When CsRbCa2P2 (P4mm, no. 99) is calculated with HSE06, the calculated Eg (direct) is 2.578 eV and the hole effective mass (harmonic mean over directions) is 0.937 m_e.